Computed values

Task: estimate the PBEsol result for an arsenic-for-antimony substitution ($\mathrm{As_{Sb}}$) in half-Heusler MnPtSb (1 of 8 replaced).
Answer: lattice parameter a 6.113 Å, average distance from the impurity site to the 4 nearest atoms 2.571 Å and per-atom volume change ΔV/V$_0$ -1.354 %

Q: What does PBE give for ordered Cd$_{0.6}$Zn$_{0.4}$S in Cm, No. 8?
A: The lattice parameter a is 13.40 Å, the lattice parameter b is 4.031 Å and the unit-cell parameter c is 9.952 Å.

Task: estimate the PBEsol result for Tl$_3$NbSe$_4$ in I$\bar{4}$3m, No. 217.
Answer: lattice parameter a 7.787 Å, D$_{calc}$ 7.188 g/cm^3, nearest-neighbor distance averaged over all atoms 2.693 Å and average distance from Nb to its 4 nearest neighbors 2.399 Å

Task: estimate the PBEsol result for a sheet of TaMoSe$_4$.
Answer: lattice parameter a 3.348 Å, lattice parameter b 5.812 Å, nearest-neighbor distance averaged over all atoms 2.541 Å, height difference Δz between the highest and lowest atoms 3.338 Å and average distance from Ta to its 6 nearest neighbors 2.564 Å